Calculated properties

We ran LAK on r2SCAN geometries on a Zn atom (bonded to 5 O; 3.72 Å from the defect) at an O vacancy holding one H (charge -1; as H on metal; the missing O was bonded to 3 In and 1 Ga; nearest metals Ga at 1.5 Å, Zn at 1.9 Å, Ga at 2.2 Å, Zn at 3.2 Å and Ga at 3.3 Å) in amorphous InGaZnO4 (a-InGaZnO4) (remark: such values missed their lab check; a learned potential made the glass; metals trap two of the electrons, and in HSE06 such forms are almost never as stable as charge +1) and found that its ⁶⁷Zn C_Q is -4.3 MHz. When a Zn atom (bonded to 4 O at 1.88 to 2.12 Å) in amorphous In-Zn oxide (In:Zn = 1:3) (defect-free, quenched sample 3) is calculated with HSE06 on r2SCAN geometries (remark: such values missed their lab check; a learned potential made the glass), the ⁶⁷Zn C_Q is 35.6 MHz. We ran HSE06 on r2SCAN geometries on a Zn atom (bonded to 4 O; 3.55 Å from the defect) at an O vacancy holding one H (charge +1; as H on metal; the missing O was bonded to 3 In; nearest metals In at 2.1 Å, In at 2.2 Å, In at 2.9 Å, In at 3.5 Å and Zn at 3.6 Å) in amorphous indium-zinc oxide (1:5 In:Zn) (remark: such values missed their lab check; a learned potential made the glass) and found that its ⁶⁷Zn C_Q is 25.3 MHz. We ran HSE06 on r2SCAN geometries on a Zn atom (bonded to 4 O at 1.87 to 2.08 Å) in amorphous Ga-Zn oxide (Ga:Zn = 2:1) (defect-free, quenched sample 2) (remark: such values missed their lab check; a learned potential made the glass) and found that its ⁶⁷Zn C_Q is 25.9 MHz. We ran LAK on r2SCAN geometries on a Zn atom (bonded to 5 O at 2.00 to 2.25 Å) in amorphous multicomponent oxide with In, Ga and Zn cations in a mole ratio of 1:1:2 (quenched structure 4, no defects) (remark: such values missed their lab check; a learned potential made the glass) and found that its ⁶⁷Zn C_Q is -10.0 MHz. When a Zn atom (bonded to 3 O at 1.88 to 1.96 Å) in amorphous In-Ga-Zn oxide (In:Ga:Zn = 1:2:1) (defect-free, quenched sample 3) is calculated with DFT-r2SCAN (remark: such values missed their lab check; a learned potential made the glass), the ⁶⁷Zn C_Q is 49.9 MHz and the η (EFG) is 0.48. When a Zn atom (neighbours O at 1.95, 1.99 and 2.18 Å; H at 1.55 Å; nearest metal Zn at 2.73 Å; 1.55 Å from the defect) at interstitial H (charge -1; as H on metal; nearest metals Zn at 1.5 Å, In at 2.2 Å, Zn at 2.5 Å, In at 2.6 Å and Zn at 2.8 Å) in amorphous indium-zinc oxide (1:2 In:Zn) is calculated with HSE06 on r2SCAN geometries (remark: such values missed their lab check; a learned potential made the glass; usually not the lowest form at this charge; includes a lasting rearrangement of the glass), the ⁶⁷Zn C_Q is 29.1 MHz and the η (EFG) is 0.64. We ran HSE06 on r2SCAN geometries on a Zn atom (bonded to 5 O; 2.55 Å from the defect) at interstitial H (charge +1; as a hydroxyl; nearest metals Ga at 2.4 Å, Zn at 2.5 Å, Ga at 2.5 Å, Ga at 2.8 Å and In at 2.9 Å) in amorphous multicomponent oxide with In, Ga and Zn cations in a mole ratio of 2:2:1 (remark: such values missed their lab check; a learned potential made the glass; includes a lasting rearrangement of the glass) and found that its ⁶⁷Zn C_Q is 15.2 MHz.